Within PBE, HfNbGeO6 [Imm2] is found to have a ΔHf of -2.29 eV atom⁻¹.

Within r2SCAN, Te2Ta2Se9 [Fdd2] (remark: doubtful: it includes the strain energy of another functional's geometry) is found to have a ΔHf of -0.32 eV atom⁻¹.

rhombohedral Ag1 La1 Se1 Te1 [R3m, No. 160] was studied in PET-OMat-S+D3(BJ) (machine-learned potential), where its ΔHf equals -1.09 eV atom⁻¹.

Within PBE, tetragonal Ge1 O8 Si1 Zn4 [I-4, No. 82] (remark: doubtful: it includes the strain energy of another functional's geometry) is found to have a ΔHf of -1.73 eV atom⁻¹.

trigonal As1 B3 Ga3 N5 [P3m1, No. 156] was studied in SevenNet-l3i5 (machine-learned potential) (remark: doubtful: it includes the strain energy of another functional's geometry), where its ΔHf equals -0.38 eV atom⁻¹.

ScGa2AlO6 [R3] (R3 order with 23% unlike pairs) was studied in PBE, where its ΔHf equals -2.48 eV atom⁻¹.

Ag3PSe3 [R3c] was studied in PET-OMat-S+D3(BJ) (machine-learned potential) (remark: doubtful: it relaxed to a cell whose proportions differ from the given one's by over 8%), where its ΔHf equals -0.02 eV atom⁻¹.

hexagonal Ag1 Pt1 [P6_3/mmc, No. 194] was studied in PBEsol, where its ΔHf equals -0.03 eV atom⁻¹.

Within PBE, LaTiO2S [P4/mmm] is found to have a ΔHf of -2.52 eV atom⁻¹.

trigonal Ga2 N3 Sb1 [P3m1, No. 156] was studied in PET-OMat-S (machine-learned potential), where its ΔHf equals -0.05 eV atom⁻¹.

trigonal C8 Mo3 Si5 [P3m1, No. 156] was studied in PBEsol (remark: doubtful: it includes the strain energy of another functional's geometry), where its ΔHf equals 0.17 eV atom⁻¹.

NaGeI3 [Pm-3m] was studied in PBEsol, where its ΔHf equals -0.74 eV atom⁻¹.

monoclinic Cu3 Sb2 Sn2 [Cm, No. 8] was studied in PET-OMat-S (machine-learned potential), where its ΔHf equals 0.04 eV atom⁻¹.

HfZr3AlN3 [P-6m2] was studied in LAK (remark: doubtful: it includes the strain energy of another functional's geometry), where its ΔHf equals -1.50 eV atom⁻¹.

orthorhombic Mn1 O4 Ti1 [Pmn2_1, No. 31] was studied in PBE (remark: not the ground state; doubtful: it includes the strain energy of another functional's geometry), where its ΔHf equals -2.32 eV atom⁻¹.

rhombohedral N2 W1 Zr1 [R-3m, No. 166] was studied in PBE, where its ΔHf equals -0.79 eV atom⁻¹.